Compound, Symmetry, Case, Method, Remark, Result
rutile SnO2, P42/mnm, "C substituting for O, charge +4, atom: C with 3 O at 1.43 to 1.45 Å and 1 Sn at 2.35 Å, part of the defect", r²SCAN ΔSCF, "such values missed their lab check; metastable, as the same atoms form a lower defect; a lower, rearranged state exists", C 1s BE shift referenced to the carbon-on-oxygen defect with charge +2 1.29 eV; initial-state contribution to the C 1s core-level shift relative to substitutional C on the O site in charge state +2 1.58 eV; C 1s XPS shift due to final-state effects (referenced to carbon substituting for oxygen in the +2 charge state) -0.29 eV
bare Ru(0001), -, "C atom (bonded to 3 H and C; one of 2 alike) of intact adsorbed iPrOH, coverage 0.99 per nm²", RPBE ΔSCF on r²SCAN+rVV10 geometries, not checked against measurements, "core-level C 1s binding-energy shift (relative to C bonded to 3 H and C in gaseous iPrOH, after adding the adsorbate-free surface's work function) -1.18 eV"
bare Rh(111), -, "C atom (bonded to 2 F and C, and to Rh of the surface; one of 2 alike) of intact adsorbed hexafluorobutadiene, coverage 1.01 per nm²", PBEsol ΔSCF on r²SCAN+rVV10 geometries, not checked against measurements, "C 1s core-level shift (CLS) referenced to C with 2 F and one C as neighbors in the free C4F6 molecule, with the surface's pre-adsorption work function added -3.38 eV"
p(2×2) asymmetric-dimer reconstruction of clean Ge(100), -, "C atom (bonded to 3 H and C; one of 2 alike) of intact adsorbed iPrOH, coverage 0.78 × 10¹⁴ cm⁻²", PBEsol ΔSCF on r²SCAN+rVV10 geometries, not checked against measurements, core-level C 1s binding-energy shift (relative to C bonded to 3 H and C in gaseous iPrOH) -0.85 eV
SiO2 on the polar faces of 4H-SiC (model 4), -, C atom (bonded to 3 Si at 1.78 to 1.79 Å; 0.0 Å from the defect's centre; 0.9 Å into the 4H-SiC from the interface at the C face (000-1) of 4H-SiC) at a C dangling bond (backed by three Si) (charge -1; 0.9 Å into the 4H-SiC from the interface at the C face (000-1) of 4H-SiC) in a stack, r²SCAN ΔSCF on HSE06 geometries, atoms' shifts narrowly missed their lab check; one small model of the interface, C 1s core-level shift relative to the mean binding energy inside defect-free 4H-SiC -2.07 eV
pristine tungsten (110) substrate, -, "C atom (in CH3; bonded to 3 H, and to 3 W of the surface) of the adsorbed product of the step SiMe3* → SiMe2* + Me* (earlier: SiMe3(NMe2) dissociates at its bond to NMe2), coverage 0.88 × 10¹⁴ cm⁻²", PBEsol ΔSCF on r²SCAN+rVV10 geometries, not checked against measurements; the product may have lower forms, "C 1s core-electron binding energy shift (ΔCEBE) from C with 3 H and one Si as bonded neighbours in an isolated DMATMS molecule, adsorbate-free work function added -0.21 eV"
amorphous Al2O3 surface with OH at an areal density of 7.2 nm⁻², -, "C atom (bonded to 2 H and 2 C; C-C 1.52 to 1.53 Å) of intact adsorbed butanal, coverage 0.90 × 10¹⁴ cm⁻²", r²SCAN ΔSCF on r²SCAN+rVV10 geometries, "not checked against measurements; one small patch, and a learned potential made the glass; the surface is metastable, as it has a lower form", "core-level C 1s binding-energy shift (relative to C bonded to 2 H and 2 C in gaseous butanal, 1.52 and 1.52 Å from its heavy neighbours) 0.24 eV; initial-state part of the C 1s shift (relative to C bonded to 2 H and 2 C in gaseous butanal, 1.52 and 1.52 Å from its heavy neighbours) 0.97 eV; final-state (screening) part of the C 1s shift (relative to C bonded to 2 H and 2 C in gaseous butanal, 1.52 and 1.52 Å from its heavy neighbours) -0.73 eV"
bare NiAl(110), -, "C atom (bonded to H, C and S, and to Al of the surface; one of 2 alike) of intact adsorbed thiophene, coverage 1.08 per nm²", PBEsol ΔSCF on r²SCAN+rVV10 geometries, not checked against measurements, "core-level C 1s binding-energy shift (relative to C bonded to H, C and S in gaseous thiophene, after adding the adsorbate-free surface's work function) -1.97 eV"
p(2×2) asymmetric-dimer reconstruction of clean Si(100), -, "C atom (in CH3; bonded to 3 H, and to Si of the surface) of reacted BMe3 (split into C2H6B (on Si) and CH3 (on Si)), coverage 0.85 × 10¹⁴ cm⁻²", HSE06 ΔSCF on r²SCAN+rVV10 geometries, not checked against measurements; other products may be lower, core-level C 1s binding-energy shift (relative to C bonded to 3 H and B in gaseous BMe3) -1.03 eV
amorphous SiO2 surface with OH at an areal density of 4.1 nm⁻², -, "C atom (in C4H10OSi; bonded to 2 H and 2 C) of the adsorbed product of the step O-H* + O-Si(nPr)(OMe)2* → (O)2Si(nPr)(OMe)* + MeOH (earlier: Si(nPr)(OMe)3 binds at O-H and loses OMe as MeOH), coverage 0.69 × 10¹⁴ cm⁻²", HSE06 ΔSCF on r²SCAN+rVV10 geometries, "not checked against measurements; one small patch, and a learned potential made the glass; the surface is metastable, as it has a lower form; the product may have lower forms", core-level C 1s binding-energy shift (relative to C bonded to 2 H and 2 C in gaseous Si(nPr)(OMe)3) 0.28 eV
half-monolayer (2×1) phase of O in triply coordinated sites on Mo(110), -, "C atom (bonded to 3 H and Ga, and to Mo of the surface) of intact adsorbed GaMe3, coverage 0.89 × 10¹⁴ cm⁻²", RPBE ΔSCF on r²SCAN+rVV10 geometries, "not checked against measurements; at best metastable, as a reacted form is lower", ΔBE(C 1s) vs. C bonded to 3 H and Ga in GaMe3(g) (adsorbate-free surface work function added) -1.26 eV
pristine iridium (111) substrate, -, "C atom (bonded to O and 2 C, and to Ir of the surface; C-O 1.40 Å, C-C 1.44 to 1.52 Å, C-surface Ir 2.12 Å) of intact adsorbed hexafluoroacetylacetone (enol), coverage 0.98 × 10¹⁴ cm⁻²", PBEsol ΔSCF on r²SCAN+rVV10 geometries, not checked against measurements, "core-level C 1s binding-energy shift (relative to C bonded to O and 2 C in gaseous Hhfac, 1.31, 1.36 and 1.52 Å from its heavy neighbours, after adding the adsorbate-free surface's work function) -2.51 eV"
"OH-terminated m-HfO2(-111) (terminal OH: 2.3 nm⁻², bridging OH: 2.3 nm⁻²)", -, "C atom (in C7H9Ru; bonded to H, 2 C and Ru; one of 4 alike) of the adsorbed product of the step O-H* + Ru(EtCp)2 → O-Ru(EtCp)* + EtCpH, coverage 0.76 × 10¹⁴ cm⁻²", r²SCAN ΔSCF on r²SCAN+rVV10 geometries, not checked against measurements; the product may have lower forms, "core-level C 1s binding-energy shift (relative to C bonded to H, 2 C and Ru in gaseous Ru(EtCp)2, 1.43, 1.43 and 2.18 Å from its heavy neighbours) 0.01 eV; initial-state part of the C 1s shift (relative to C bonded to H, 2 C and Ru in gaseous Ru(EtCp)2, 1.43, 1.43 and 2.18 Å from its heavy neighbours) 0.93 eV; final-state (screening) part of the C 1s shift (relative to C bonded to H, 2 C and Ru in gaseous Ru(EtCp)2, 1.43, 1.43 and 2.18 Å from its heavy neighbours) -0.92 eV"
H:Si0.5Ge0.5(100)-(2×1) with both atoms of every dimer singly H-terminated, -, "C atom (in C7H7O; bonded to H and 2 C; one of 5 alike) of reacted benzaldehyde (turned into C7H7O (with H from the slab, on Si)), coverage 0.82 × 10¹⁴ cm⁻²", HSE06 ΔSCF on r²SCAN+rVV10 geometries, not checked against measurements; one random arrangement of the alloy; other products may be lower, "core-level C 1s binding-energy shift (relative to C bonded to H and 2 C in gaseous benzaldehyde, 1.38 and 1.39 Å from its heavy neighbours) -1.52 eV"
pristine copper (111) substrate, -, "C atom (bonded to 3 H and C) of intact adsorbed BuNH2, coverage 1.14 × 10¹⁴ cm⁻²", RPBE ΔSCF on r²SCAN+rVV10 geometries, not checked against measurements; the hole is probably overscreened in this small cell, "core-level C 1s binding-energy shift (relative to C bonded to 3 H and C in gaseous BuNH2, after adding the adsorbate-free surface's work function) -0.90 eV"
4H-SiC, -, "complex of Ge substituting for Si and a C vacancy defect, 4H polytype, charge +2, on the C site with 4 Si at 1.89 Å and the Si site with 4 C at 1.89 to 1.90 Å, atom: C with 3 Si at 1.87 to 1.91 Å and 1 Ge at 1.95 Å, 2.0 Å from the defect", r²SCAN ΔSCF, such values missed their lab check, C 1s BE shift referenced to the same crystallographic site in the pristine host 0.85 eV; C 1s core-level binding energy shift relative to the average over C sites in the perfect crystal 0.88 eV; initial-state contribution to the C 1s core-level shift relative to the same site in the perfect crystal 1.07 eV; final-state relaxation contribution to the C 1s BE shift from the perfect-lattice value at the same site -0.22 eV